Simulation summary

1. trigonal In3NPAs (11-20) surface in P3m1, 4.0 Å film: PET-MAD-S 1.6 (machine-learned potential) surface energy 0.40 J/m²
2. thallium(I) oxide, N substitutional on O (N_O) in a sheet, 1 in 12: r2SCANh+D4 theoretical widest gap near the Fermi level 1.301 eV, theoretical gap between filled and empty levels 1.301 eV, net spin moment of the cell 1 μB, largest spin moment on one atom 0.660 μB
3. fcc gold, substitutional Ag dopant (Ag_Au), 1 in 27: DFT-PBEsol substitution energy -0.19 eV
4. orthorhombic La3Se2S in Immm: PW91 density of states within about 0.4 eV of the Fermi level 0.601 states/eV per atom
5. orthorhombic Ta3VO10 in Amm2, neutral vacancy on the Ta sublattice (v_Ta) (site 3 of 3), 28-atom cell: LAK (remark: doubtful) theoretical widest gap near the Fermi level 0.919 eV
6. rock-salt hafnium carbide, Y substitutional on Hf (Y_Hf), 1 in 16: MACE-MPA-0 (machine-learned potential) substitution energy 2.29 eV
7. triclinic In5GaP4As2 in P1, neutral P interstitial (P_i), 24-atom cell, from the pure elements: MACE-MPA-0 (machine-learned potential) defect formation energy 2.02 eV
8. Co2PBr in P-6m2: MACE-MPA-0 (machine-learned potential) lowest optical phonon at the zone centre (negative if imaginary) 57.87 cm⁻¹